Calculated properties

1. NaIrCdH₆ in F-43m, #216: r²SCAN bulk modulus 60 GPa
2. RbKNaBP2 in C2/m: r2SCAN+SOC spin splitting of the valence band 0.00 meV, valence-band spin-splitting coefficient α 0.00 eV Å, conduction-electron spin splitting 0.00 meV, conduction-band spin-splitting coefficient α 0.00 eV Å